compound  system  method  remark  result
hydroxylated (0001) surface of hexagonal La2O3 with 10.0 OH groups per nm²  reaction O-H* + O-HfCl3* → (O)2HfCl2* + HCl (later ligand exchange; following O-H* + HfCl4 → O-HfCl3* + HCl; the grafted Hf is bonded to one O and two OH of the surface), periodic surface cell, 1.20 nm²  transition-state theory on r2SCAN+rVV10  this method missed its lab check on barriers; a lower path may exist; the products lie above the transition state; the saddle may be that of another motion  common logarithm of the reaction rate constant over the barrier (s⁻¹) at T = 100 °C -9.0; common logarithm of the reaction rate constant over the barrier (s⁻¹) at T = 200 °C -4.1; common logarithm of the reaction rate constant over the barrier (s⁻¹) at T = 300 °C -0.9; common logarithm of the reaction rate constant over the barrier (s⁻¹) at T = 400 °C 1.3
fluorinated α-Al2O3(0001), θ(F) = 15.3 nm⁻²  ligand transfer F* + Ga(CH3)3 → CH3* + GaF(CH3)2, which hands CH3 to a top Al atom (originally bonded to 3 O and 3 F), 1.37 nm^2 surface supercell  r2SCAN+rVV10  not checked against measurements; other bonds change too  E_rxn, isolated reactants to isolated products 1.61 eV; final-state energy before desorption, relative to the separated reactants 0.86 eV; desorption energy of the gaseous reaction product 0.75 eV
F-doped Σ13 (31-40)[0001] symmetric tilt grain boundary in hcp Ru  one solute per 0.83 nm² of boundary area  RPBE  only its sign in r2SCAN was checked against measurements; the host has moments that may be an artifact  Δ(2γ_int) per solute atom in the Rice-Wang model, solute at its most stable site on either fracture surface (negative = embrittling) -3.76 eV
adsorbed Ni(PF3)4 on Si-terminated NiSi2(111)  -  detailed balance with unit sticking on r2SCAN+rVV10//rev-vdW-DF2  the same calculation in rev-vdW-DF2 missed its lab check on binding energies  common logarithm of the desorption rate coefficient k_des in s⁻¹ at 200 °C 12.2; common logarithm of the desorption rate coefficient k_des in s⁻¹ at 300 °C 13.0; common logarithm of the desorption rate coefficient k_des in s⁻¹ at 400 °C 13.6